Simulation summary

According to TPSS, YbAgRuSi2 (F222) has a density of electronic states g(E) within roughly 0.4 eV on either side of the Fermi level of 0.536 states/eV per atom.
According to optB88-vdW, HfTiIr$_{6}$ (Fm$\bar{3}$m) has a density of electronic states g(E) within roughly 0.4 eV on either side of the Fermi level of 0.760 states/eV per atom and a highest Gamma-point phonon wavenumber of the calculated cell of 211.1 cm-1.
At the SOGGA11 level, Rh2RuCuTa8 (I4/mmm, tetragonal) (keeping the Zr8CuRuRh2 lattice) shows a density of electronic states g(E) within roughly 0.4 eV on either side of the Fermi level of 1.159 states/eV per atom.
According to r2SCAN+SOC, La$_{3}$Cd$_{2}$ (I4/mmm) has a density of electronic states g(E) within roughly 0.4 eV on either side of the Fermi level of 1.104 states/eV per atom.